Computed values

With HISS, we obtain for the germanium–carbon complex (Ge_{Si}–C_{i}) in diamond cubic silicon (Fd-3m) (spin-polarized, total moment 0 μB at charge state 0 and 1 μB at charge state -1) (remark: such values missed their lab check) a relaxation energy in charge state 0, from the equilibrium geometry of charge state -1 of 0.19 eV, a Huang–Rhys factor in charge state 0, starting from the geometry of charge state -1 of 7.8, a ħω_eff, charge state q = 0, along the 0/-1 configuration coordinate of 24 meV, a relaxation energy in charge state -1, from the equilibrium geometry of charge state 0 of 0.07 eV, a Huang–Rhys factor in charge state -1, starting from the geometry of charge state 0 of 3.5 and a ħω_eff, charge state q = -1, along the 0/-1 configuration coordinate of 21 meV.

Calculations on the phosphorus–carbon complex (P_{C}–C_{i}) in 4H-silicon carbide (at the h site of C, total magnetic moment 1 μ_B for q = 0 and 0 μ_B for q = -1) with DD-r2SCAN (remark: such values missed their lab check) yield a relaxation energy in charge state 0, from the equilibrium geometry of charge state -1 of 0.45 eV, a Huang–Rhys factor in charge state 0, starting from the geometry of charge state -1 of 7.3, a ħω_eff, charge state q = 0, along the 0/-1 configuration coordinate of 55 meV, a relaxation energy in charge state -1, from the equilibrium geometry of charge state 0 of 0.40 eV, a Huang–Rhys factor in charge state -1, starting from the geometry of charge state 0 of 6.2 and a ħω_eff, charge state q = -1, along the 0/-1 configuration coordinate of 57 meV.

With r²SCAN, we obtain for the lutetium–lutetium complex (Lu_{Hf}–Lu_{Hf}) in m-hafnium dioxide (spin-polarized, total moment 1 μB at charge state +1 and 0 μB at charge state 0) (remark: one charge would lose its carrier to a band; from an extrapolated curve; such values missed their lab check) a relaxation energy in charge state +1, from the equilibrium geometry of charge state 0 of 0.64 eV and a Huang–Rhys factor in charge state +1, starting from the geometry of charge state 0 of 25.